First-principles data

With r²SCAN+U, we obtain for Ir2 Ni29 O32 (R3̄m) a calculated band gap of 1.89 eV.

Calculations on Nb1 Ni6 Ta1 (P6̄m2) with r2SCAN yield a magnetic moment of 0.00 μB per atom.

Calculations on S16 Se16 Si15 Ti1 (P1) with vdW-DF3-opt2 yield a density of 3.15 g/cm³ and an energy above competing phases of 28 meV/atom.

Calculations on interstitial hydrogen in Mg1 Se4 Zn3 (I4̄2m) with the study of a defect (r²SCAN, against HSE06's band edges) yield a defect's formation energy in mid-gap, under the growth that favours it of 1.95 eV.

Measurements on Ca2 Fe2 O5 (orthorhombic, Pnma) find a density of 4026 kg/m³ (X-ray density). With r²SCAN+U, we obtain for Ca2 Fe2 O5 (R3̄m) a density of 3.94 g/cm³ and an energy above competing phases of 78 meV/atom.

Calculations on GdTi4C2O4 (P2/c) with r2SCAN yield a volume of 11.5 Å³ per atom.

Calculations on Cu2 Li2 Se1 Si1 Te3 (Pnma) with r2SCAN yield a bulk modulus of 42 GPa.

With r2SCAN, we obtain for the (20-21) surface of MnGe (P63/mmc) a surface energy of 1.35 J/m².

With r²SCAN+rVV10, we obtain for Fe(SCN)2 (C2/m) a magnetic moment of 0.00 μB per atom.

With HSE06, we obtain for Na1 S2 Tb1 (R3̄m) (remark: 4f levels left out) a calculated least direct gap of 4.03 eV.

Calculations on Ta3CdP2S2 (P-6m2) with r2SCAN yield a volume of 18.3 Å³ per atom.

Calculations on Ba3 K1 O10 Sn2 Ta1 (I4mm) with HSE06 yield a calculated band gap of 2.81 eV.

With r²SCAN+rVV10, we obtain for the (112) surface of Tb5Ag2Sb (I4/mcm) a surface energy of 1.30 J/m².

Calculations on Co6 Fe6 Si5 Te3 (P6̄) with r2SCAN (remark: the magnetic order is undecided) yield a largest atomic moment of 2.60 μB, a magnetisation of 0.00 T, a size of the spin polarisation at Fermi level of 0.00 % and a lead of parallel spins over the best other order of -4 meV per magnetic atom.

Calculations on B1 Fe3 Ga1 (R3̄m) with r2SCAN yield a density of 6.92 g/cm³, an energy above competing phases of 234 meV/atom, a cohesive energy of 4.56 eV/atom and a states at Fermi level of 0.30 per eV per atom.

With r2SCAN, we obtain for Al7 F30 K1 Si2 (R3̄m) a mean surface energy of the equilibrium shape of 0.33 J/m², a share of the equilibrium shape on its main form of face of 63 %, a flatness of the equilibrium shape of 3.03, an elongation of the equilibrium shape of 1, a sphericity of the equilibrium shape of 0.72 and a formation energy of a 5 nm particle of -3.645 eV per atom.

With r2SCAN, we obtain for Al4 Mg1 O8 Zn1 (R3m) a density of 4.12 g/cm³, an energy above competing phases of 46 meV/atom and a cohesive energy of 5.91 eV/atom.

With r²SCAN+U, we obtain for O41 Ta2 Ti18 (C2) (remark: the crystal is unstable) an energy to give off O2 of 2.46 eV per molecule.

Calculations on the (001) facet of B2 Cd1 Hg3 In2 O10 (Pbam) with r2SCAN yield an ionization energy of 6.12 eV.

With r2SCAN, we obtain for Mg1 O6 Pb1 Te1 (P4₂nm) a volume of 12.0 Å³ per atom.

With r2SCAN, we obtain for AlB3C3 (P6322) a calculated band gap of 0.59 eV.

Calculations on Ag1 As4 Y3 Zn1 (R3m) with a learned potential, on a structure that the potential relaxed and DFT didn't yield a volume by a learned potential, on a structure that it relaxed and DFT didn't of 22.25 Å³ per atom, a formation energy by a learned potential, on a structure that it relaxed and DFT didn't of -1.192 eV per atom and an energy above rivals by a learned potential, on a structure that it relaxed and DFT didn't of 40 meV per atom.

With r²SCAN+U, we obtain for KNiMnSbO6 (P6322) a bulk modulus of 63 GPa.

With PBEsol, we obtain for NaRh5In4 (C2/m) a volume of 16.1 Å³ per atom.